formula  space group  case  theory  remark  r$_{min}$(Sc–Se), charge state q = -2 [Å]  displacement of Sc from the lattice site in charge state -2 [Å]
As2Se3  C2/m  Sc on As's site, on the 4i site with 6 Se neighbours at a mean 2.68 Å  r2SCAN+rVV10  this charge state isn't settled  2.63  0.14